DFT results

AlMn4Ti (space group F-43m), (111) plane strained biaxially by -1.5% by vdW-DF-cx → mean atomic volume 11.8 Å^3/atom
Cr5Sc (space group C2/m) by r2SCAN → average distance from the Cr site to its first coordination shell 2.689 Å
GaInBa2O5 (space group Cm), (001) plane strained biaxially by -0.5% by r2SCAN → electron effective mass 0.35 m₀
HfTiRuNi (space group P4mm) by LDA → N(E) within ~0.2 eV of E_F 0.833 states/eV per atom, mean Fermi velocity ⟨v_F⟩ 3.299 10⁵ m/s